r²SCAN run on tetragonal La8 Pd5 Pt1 (space group I-4), substitutional nickel impurity at the palladium site (site 1 of 2), 1 in 10 finished: substitution energy = 1.2 eV
SevenNet-0 (machine-learned potential) run on cubic Ca6 O8 Pt1 (space group Fm-3m), substitutional sulfur impurity at the oxygen site (6-fold site), 1 in 32 finished: substitution energy = 3.9 eV
PBEsol run on tetragonal Al1 H1 O3 Sr2 (space group I4mm), substitutional gallium impurity at the aluminum site, 1 in 9 finished: substitution energy = 2.9 eV
r²SCAN run on HfZr2Ga2 (space group P4/mbm), Sn substituting for Ga, 1 in 12 finished: substitution energy = 0.2 eV
HSE06 run on Cu2HgSnS2Te2 (space group Fmm2), Ga substituting for Hg, 1 in 4 finished: substitution energy = -0.3 eV
LDA run on fergusonite LuNbO4 (space group C2/c), substitutional platinum impurity at the lutetium site, 1 in 4 (remark: doubtful: it includes the strain energy of another functional's geometry) finished: substitution energy = 10.9 eV
SevenNet-0 (machine-learned potential) run on L21 MnCo2Si, substitutional ruthenium impurity at the manganese site, 1 in 8 finished: substitution energy = 1.4 eV
HSE06 run on LaO2 (space group P-1), Cl substituting for O (site 3 of 3), 1 in 18 (remark: doubtful: the cell isn't fully relaxed) finished: substitution energy = -1.3 eV
r2SCAN+rVV10 run on orthorhombic Ca2 O4 Sn1 (space group Pbam), substitutional germanium impurity at the tin site, 1 in 8 finished: substitution energy = 0.5 eV
BEEF-vdW run on orthorhombic In2 S4 Sc1 (space group Imma), substitutional tin impurity at the indium site (4-fold site), 1 in 8 (remark: doubtful: it includes the strain energy of another functional's geometry) finished: substitution energy = 0.0 eV
SevenNet-0 (machine-learned potential) run on trigonal As2 Si1 Ti3 Zr3 (space group P31m), substitutional bismuth impurity at the arsenic site, 1 in 6 finished: substitution energy = 1.9 eV
PBEsol run on trigonal Mg3 O8 Si2 Zn1 (space group P-3m1), substitutional gallium impurity at the silicon site, 1 in 6 finished: substitution energy = 5.3 eV
LDA run on MoB3 (space group R-3m), P substituting for B, 1 in 24 (remark: doubtful: it includes the strain energy of another functional's geometry) finished: substitution energy = 1.8 eV
PET-OMat-S (machine-learned potential) run on cubic Ag1 Co1 Mo6 (space group Pm-3), substitutional platinum impurity at the silver site, 1 in 4 finished: substitution energy = -2.2 eV
HSE06 run on tetragonal Ag1 Bi1 Cr2 O8 (space group I-4), substitutional tungsten impurity at the chromium site (site 1 of 2), 1 in 8 (remark: doubtful: it includes the strain energy of another functional's geometry) finished: substitution energy = -3.1 eV
r²SCAN run on orthorhombic Cu1 Mg5 Pd2 (space group Pbam), substitutional calcium impurity at the magnesium site (13-fold site), 1 in 20 finished: substitution energy = 0.5 eV
HSE06 run on perovskite KUO3, substitutional molybdenum impurity at the uranium site, 1 in 7 (remark: doubtful: it includes the strain energy of another functional's geometry) finished: substitution energy = 7.5 eV
r²SCAN run on tetragonal Ag1 Cu1 Y1 (space group I4mm), substitutional strontium impurity at the yttrium site, 1 in 9 finished: substitution energy = 1.1 eV
r²SCAN run on Sr3Cu2O5 (space group Immm), F substituting for O (site 2 of 3), 1 in 25 finished: substitution energy = -1.8 eV
HSE06 run on BaMg2Ge2 (space group I4/mmm), Li substituting for Mg, 1 in 10 finished: substitution energy = 0.0 eV
HSE06 run on ilmenite-type NiTiO3, substitutional rhodium impurity at the titanium site, 1 in 8 (remark: not the ground state; doubtful: it includes the strain energy of another functional's geometry) finished: substitution energy = 8.0 eV
PBEsol run on triclinic Mo1 Ta7 (space group P-1), substitutional hafnium impurity at the tantalum site (next to 4 Mo and 4 Ta), 1 in 28 finished: substitution energy = 0.3 eV
SevenNet-l3i5 (machine-learned potential) run on K2AgSb (space group Cmcm), Cd substituting for Ag, 1 in 8 finished: substitution energy = 0.0 eV
vdW-DF3-opt1 run on monoclinic Pd1 Te5 (space group P2/m), substitutional lead impurity at the palladium site, 1 in 4 (remark: doubtful: it includes the strain energy of another functional's geometry) finished: substitution energy = 0.9 eV
optB88-vdW run on CsCaInBr6 (space group P312), K substituting for Cs, 1 in 6 (remark: doubtful: it includes the strain energy of another functional's geometry) finished: substitution energy = 0.3 eV
SevenNet-0 (machine-learned potential) run on monoclinic S2 Se2 Sn1 V1 (space group Cm), substitutional antimony impurity at the selenium site (next to 1 Sn and 2 V), 1 in 12 (remark: doubtful: it includes the strain energy of another functional's geometry) finished: substitution energy = 0.8 eV
r²SCAN run on Ca2LaAl9 (space group R-3m), Sr substituting for Ca, 1 in 8 finished: substitution energy = 0.3 eV
HSE06 run on orthorhombic Al5 Sr1 Zn2 (space group Immm), substitutional cadmium impurity at the aluminum site (7-fold site), 1 in 20 finished: substitution energy = 0.0 eV
rVV10 run on rhombohedral Sb2 Sn1 Te4 (space group R-3m), substitutional hafnium impurity at the antimony site, 1 in 8 finished: substitution energy = -1.0 eV
HSE06 run on triclinic Ca3 Ga3 Ni1 (space group P-1), substitutional palladium impurity at the nickel site, 1 in 4 finished: substitution energy = -1.2 eV
r²SCAN run on FeSi-type RuSi (space group P213), Zn substituting for Si, 1 in 16 finished: substitution energy = 1.4 eV
r2SCAN+D3(BJ)-ATM run on In4Al2N5P (space group P3m1), O substituting for N (site 5 of 5), 1 in 15 (remark: doubtful) finished: substitution energy = -1.9 eV